I4/mmm Ba4Sb2O(001) on Pnma Sr2Ge(001) | r2SCAN+rVV10 | work of separation 0.66 J/m² | shortest distance across 3.22 Å | interface dipole 0.21 eV
Zr(0001) on LiYF4(112) (scheelite structure) | r2SCAN+rVV10 (remark: this method failed a lab check: a work of adhesion's change between two substrates) | work of separation 0.97 J/m² | work of adhesion (at most twice the metal's surface energy) 0.97 J/m² | contact angle 120 degrees
orthorhombic Ti₃B₄ (001) deposited on cubic HoAs (100) | r2SCAN+rVV10 | work of separation 1.74 J/m² | shortest distance across 2.63 Å | contact potential -0.32 eV
cubic InSb (110) deposited on rhombohedral BaTiO₃ (11-20) | r2SCAN+rVV10 | work of separation 0.60 J/m² | shortest distance across 2.13 Å | interface dipole 0.72 eV
Hf(0001) on Li2O(111) (antifluorite structure) | r2SCAN+rVV10 (remark: this method failed a lab check: a work of adhesion's change between two substrates) | work of separation 0.81 J/m² | work of adhesion (at most twice the metal's surface energy) 0.81 J/m² | contact angle 129 degrees
orthorhombic BaTiO₃ (010) deposited on trigonal Si₃N₄ (10-10) | r2SCAN+rVV10 | work of separation 2.75 J/m² | shortest distance across 1.67 Å | interface dipole -3.22 eV
Fm-3m PbSe(100) on I4/mcm RbN3(001) | r2SCAN+rVV10 | work of separation 0.35 J/m² | shortest distance across 2.86 Å | interface dipole 0.28 eV
hexagonal La (0001) deposited on orthorhombic PtGe₂ (101) | r2SCAN+rVV10 | work of separation 2.95 J/m² | shortest distance across 2.92 Å | contact potential -1.40 eV
TeO₂ (100) with a Cu (111) overlayer | r2SCAN+rVV10 (remark: this method failed a lab check: a work of adhesion's change between two substrates) | work of separation 0.61 J/m² | work of adhesion (at most twice the metal's surface energy) 0.61 J/m² | contact angle 132 degrees
cubic GaAs (110) deposited on trigonal Si₃N₄ (10-10) | r2SCAN+rVV10 | work of separation 1.35 J/m² | shortest distance across 1.91 Å | interface dipole 0.36 eV
BeAl₂O₄ (100) with a K (110) overlayer | r2SCAN+rVV10 (remark: this method failed a lab check: a work of adhesion's change between two substrates) | work of separation 1.16 J/m² | work of adhesion (at most twice the metal's surface energy) 0.26 J/m² | contact angle 0 degrees
P6/mmm LaZn5(0001) on Pm-3m LaZn(111) | r2SCAN+rVV10 | work of separation 2.78 J/m² | shortest distance across 2.64 Å | contact potential 2.30 eV
monoclinic Bi₂In₄S₉ (100) deposited on tetragonal PrOCl (001) | r2SCAN+rVV10 | work of separation 0.25 J/m² | shortest distance across 2.71 Å | interface dipole -0.10 eV
tetragonal PbTiO₃ (100) deposited on hexagonal CdSe (0001)A | r2SCAN+rVV10 | work of separation 0.72 J/m² | shortest distance across 2.36 Å | interface dipole -0.36 eV
triclinic HfZrO₄ (001) [baddeleyite (001)] deposited on monoclinic La₂Si₂O₇ (011) | r2SCAN+rVV10 | work of separation 1.27 J/m² | shortest distance across 2.14 Å | interface dipole 2.43 eV
Al-terminated Ti₃AlC₂ (0001) with a NiAl (110) overlayer | r2SCAN+rVV10 | work of separation 2.93 J/m² | work of adhesion (at most twice the metal's surface energy) 2.93 J/m² | contact angle 62 degrees | spacing 2.08 Å
tetragonal MgSiAs₂ (101) deposited on tetragonal CdSiAs₂ (101), fit 3 | r2SCAN+rVV10 | work of separation 1.72 J/m² | shortest distance across 2.35 Å | interface dipole -0.26 eV
tetragonal TiAl₃ (001) deposited on tetragonal MgSiAs₂ (101) | r2SCAN+rVV10 (remark: this method failed a lab check: work of separation) | work of separation 2.04 J/m²
rhombohedral Sr₂NI (10-14) deposited on cubic TiNiSn (110) | r2SCAN+rVV10 | work of separation 1.33 J/m² | shortest distance across 1.88 Å | interface dipole -2.29 eV
R-3m NiCl2(0001) on Fm-3m BaTe(100) | r2SCAN+rVV10 | work of separation 0.26 J/m² | shortest distance across 3.52 Å | interface dipole 0.56 eV
Pm-3m SrTiO3(110) on I41/amd ScVO4(101) | r2SCAN+rVV10 | work of separation 1.20 J/m² | shortest distance across 2.04 Å | interface dipole 0.35 eV
I4/mcm Mo5Si3(110) on Pnma Sn2S3(001) | r2SCAN+rVV10 (remark: this method failed a lab check: work of separation) | work of separation 1.74 J/m²
orthorhombic Cu₂MgSiS₄ (010) deposited on rhombohedral Ca₂PI (0001) | r2SCAN+rVV10 | work of separation 0.18 J/m² | shortest distance across 3.41 Å | interface dipole 0.36 eV
P63mc CuI(10-10) on Cmcm CaSO4(100) | r2SCAN+rVV10 | work of separation 0.16 J/m² | shortest distance across 2.11 Å | interface dipole 0.31 eV